Simulation summary

a-InZnO (In:Zn = 1:1), In atom (bonded to 6 O at 2.10 to 2.27 Å), defect-free, quenched sample 5 / HSE06 on r2SCAN geometries (remark: such values missed their lab check, which had only other elements; a learned potential made the glass) / ¹¹⁵In C_Q -122 MHz
beta-SiC, platinum replacing silicon, 3C polytype, charge +1, spin 1/2, about C1 symmetry, nucleus: Si with 4 C at 1.88 to 1.90 Å, 3.15 Å from the atom with the most spin / HSE06 (remark: the isotropic part lacks core polarization) / ²⁹Si isotropic hyperfine coupling constant -16.4 MHz / anisotropic part b of the silicon-29 hyperfine interaction (where A∥ = a + 2b) -1.51 MHz
rocksalt CaO with 4 Ca replaced by Sr in a supercell of 16 formula units, one quasi-random cell, stress-free, space group Fmm2, pseudocubic axes a ≤ b ≤ c / PBEsol on r2SCAN+rVV10 geometries (remark: not checked against measurements) / ⟨Z*<sub>aa</sub>⟩ of Ca 2.36 e / mean Born charge of calcium in the b direction 2.36 e / mean Ca Born charge Z* parallel to the c axis 2.34 e / ⟨Z*<sub>aa</sub>⟩ of Sr 2.47 e / mean Born charge of strontium in the b direction 2.47 e / mean Sr Born charge Z* parallel to the c axis 2.52 e
polar orthorhombic (Pca21) ZrO<sub>2</sub> with Ge on 3.12% of the cation sites and Ti on 3.12% of the cation sites, stress-free, one quasi-random Zr30GeTiO64 cell, uniform polarization reversal with oxygen crossing the cation planes, through Pbcm / LDA (remark: not checked against measurements) / switching barrier E<sub>b</sub> 124.9 meV per formula unit / end-point energy difference of the switching path (final minus initial) at fixed dopant arrangement -0.7 meV per formula unit / ½ΔP on switching, c-axis component 70.9 μC/cm²
clean Cu(100) surface, reacted trisilylamine (split into H8NSi3 (on Cu) and H (on Cu)), coverage 0.99 per nm² / r2SCAN on r2SCAN+rVV10 geometries (remark: other products may be lower) / work function of the adsorbate-covered surface 4.02 eV
solid Cr(C12H18)(CO)3 (C12H18 has SMILES Cc1c(C)c(C)c(C)c(C)c1C), molecular crystal, space group Pbca, 8 formula units per primitive cell / PBE0-D4//rev-vdW-DF2 (remark: the same calculation in rev-vdW-DF2 missed its lab check on differences between like compounds; melting and decomposition are ignored; this method overstates metal-organics' vapor pressures, on average over tenfold) / base-10 logarithm of the vapor pressure in Pa at 25 °C -1.9 / base-10 logarithm of the vapor pressure in Pa at 125 °C 2.6 / base-10 logarithm of the vapor pressure in Pa at 175 °C 4.1 / base-10 logarithm of the vapor pressure in Pa at 225 °C 5.3 / sublimation temperature at 1 Torr vapor pressure 383 K
hydrogenated amorphous silicon carbide (SiC:H) with 42% H (modelled as Si40C44H60), reaction Si-CH3 + HBr → Si-Br + CH4 of one molecule with one Si-CH3 bond, at one 1.89 Å bond picked as typical, with the attacked Si bonded to 4 C, and the leaving C to 3 H and 1 Si at angles of 111°, 111° and 112° to the bond, in the product / r2SCAN+rVV10 (remark: the glass is a bond-switching model) / separation between the Si under attack and the incoming molecule's Br 2.28 Å
a-InGaO (In:Ga = 1:1), O atom (bonded to 3 In and 1 Ga at 1.87 to 2.45 Å), defect-free, quenched sample 5 / r²SCAN (remark: such values missed their lab check; a learned potential made the glass) / nuclear quadrupole coupling constant C_Q of ¹⁷O 2.62 MHz / asymmetry parameter η of the electric field gradient tensor 0.27
a-Ga<sub>2</sub>O<sub>3</sub>, Ga atom (bonded to 4 O; 3.15 Å from the defect) at interstitial H (charge -1; as a hydroxyl; nearest metals Ga at 2.4 Å, Ga at 2.6 Å, Ga at 2.8 Å, Ga at 2.8 Å and Ga at 2.9 Å) / HSE06 on r2SCAN geometries (remark: such values missed their lab check; a learned potential made the glass; metals trap two of the electrons) / ⁷¹Ga C_Q 29.6 MHz
a-InZnO (In:Zn = 1:3), O atom (bonded to 2 In and 2 Zn; 2.63 Å from the defect) at an O vacancy (charge +2; the missing O was bonded to 1 In and 3 Zn; nearest metals Zn at 2.4 Å, In at 2.4 Å, Zn at 2.5 Å, Zn at 2.7 Å and Zn at 2.9 Å) / LAK on r2SCAN geometries (remark: such values missed their lab check; a learned potential made the glass) / nuclear quadrupole coupling constant C_Q of ¹⁷O 4.51 MHz
S adsorbed on clean Ru(10-10), coverage 1.1 nm⁻², reaction 1/2 S2(g) → S(surface), 0.92 nm² cell / r2SCAN+rVV10 (remark: this method missed its lab check; r2SCAN+rVV10's magnetism here may be an artefact) / avg. reaction energy, zero to current coverage -3.77 eV
a 4-atom Sb cluster on monolayer 1T-HfS2, lowest form found, unreacted with the surface / HSE06+D3(BJ)//r2SCAN+rVV10 (remark: the same calculation in r2SCAN+rVV10 missed its lab check) / cluster binding energy per atom vs. separated adatoms on the surface (positive = bound) 1.79 eV / E<sub>b</sub> = (E<sub>slab</sub> + n E<sub>atom</sub> − E<sub>cluster</sub>/slab)/n 2.53 eV / energy to split into supported clusters of 2 and 2 atoms 3.22 eV